Computed values

We ran PBE on TaW2Mo2 (space group I4/mmm, tetragonal) and found that its volume is 16 Å³/atom.
When a sheet of ordered HfSe0.25S0.75Te (in-plane strain: -2%, biaxial) is calculated with MACE-MPA-0 (machine-learned potential), the energy relative to the unstrained cell is 6.574 meV/atom and the mean in-plane stress, positive in tension is -1.272 N/m.